DFT results

compound	symmetry	method	density of states within about 0.2 eV of the Fermi level [states/eV per atom]	Drude plasma energy (mean over directions) [eV]	Drude plasma energy (in the basal plane) [eV]	Drude plasma energy (along c) [eV]	resistivity times mean free path, ρλ (mean over directions) [10⁻¹⁶ Ω m²]	resistivity times mean free path, ρλ (in the basal plane) [10⁻¹⁶ Ω m²]
hexagonal CaPdGe	P63/mmc, #194	r²SCAN	0.491	5.509	5.639	5.240	11.98	11.84